First-principles data

At the r2SCAN level, carbon at the Σ5 (001) twist grain boundary in body-centered cubic molybdenum (one solute atom per 0.99 nm²) (remark: only its sign was checked against measurements) shows a Rice-Wang change in the work of separation per solute atom (negative if embrittling) (solute at its most stable site on either fracture surface) of 0.21 eV and a change in the work of separation per area (solute at its most stable site on either fracture surface) of 0.03 J/m². According to RPBE, Cl substituting for Si at the coincidence interface of Si-terminated CoSi2(111) with bcc Ta(110) (one solute atom per 1.22 nm², matched at 5:8 surface cells, rotated by 24.7°, Ta strained by 0.5% and -1.5%) (remark: the same calculation in r2SCAN missed its lab check; an idealized interface, with no sites tried inside the Ta; the conductor would break within itself first) has a Rice-Wang change in the work of separation per solute atom (negative if embrittling) (solute on the Ta fracture surface) of -3.88 eV. According to RPBE, O segregant at the Ti-terminated Ru(0001)/TiN(111) coincidence interface (one solute atom per 1.01 nm², matched at 16:13 surface cells, rotated by 13.9°, TiN strained by 0.3% and 0.3%) (remark: the same calculation in r2SCAN missed its lab check; an idealized interface, with no sites tried inside the TiN; the conductor would break within itself first) has a Rice-Wang change in the work of separation per solute atom (negative if embrittling) (solute on the Ru fracture surface) of -0.83 eV. At the r2SCAN level, Sn at the Cu/rock-salt TaN coincidence interface (Cu(111) ∥ TaN(111), Ta-terminated) (one solute atom per 0.72 nm², matched at 13:9 surface cells, rotated by 13.9°, TaN strained by -2.3% and -2.3%) (remark: this method missed its lab check; an idealized interface, with no sites tried inside the TaN; the partner has distorted; the conductor would break within itself first) shows a Rice-Wang change in the work of separation per solute atom (negative if embrittling) (solute on the Cu fracture surface) of -1.19 eV and a change in the work of separation per area (solute on the Cu fracture surface) of -0.26 J/m². According to RPBE, O at the coincidence interface of Mo(110) with Si-terminated 3C-SiC(111) (one solute atom per 0.84 nm², matched at 6:5 surface cells, rotated by 19.5°, SiC strained by 2.3% and 0.2%) (remark: the same calculation in r2SCAN missed its lab check; an idealized interface, with no sites tried inside the SiC) has a Rice-Wang change in the work of separation per solute atom (negative if embrittling) (solute on the Mo fracture surface) of -2.08 eV. At the PBEsol level, boron at the Σ7 (21-30)[0001] symmetric tilt grain boundary in hcp ruthenium (one solute atom per 0.61 nm²) (remark: only its sign in r2SCAN was checked against measurements; the host has moments that may be an artifact) shows a Rice-Wang change in the work of separation per solute atom (negative if embrittling) (solute at its most stable site on either fracture surface) of 0.09 eV. According to RPBE, Mn at the Ir Σ3 (112)[1-10] symmetric tilt GB (fcc) (one solute atom per 0.72 nm²) (remark: only its sign in r2SCAN was checked against measurements) has a Rice-Wang change in the work of separation per solute atom (negative if embrittling) (solute at its most stable site on either fracture surface) of -0.21 eV. At the RPBE level, interstitial O at the coincidence interface of Si-terminated CoSi2(111) with Ti(0001) (one solute atom per 0.86 nm², matched at 7:12 surface cells, rotated by 10.9°, Ti strained by -2.2% and -2.2%) (remark: the same calculation in r2SCAN missed its lab check; an idealized interface, with no sites tried inside the Ti; the partner has distorted; the fracture surfaces are metastable; the interface was relaxed in a higher electronic state; the conductor would break within itself first) shows a Rice-Wang change in the work of separation per solute atom (negative if embrittling) (solute on the CoSi2 fracture surface) of 2.76 eV.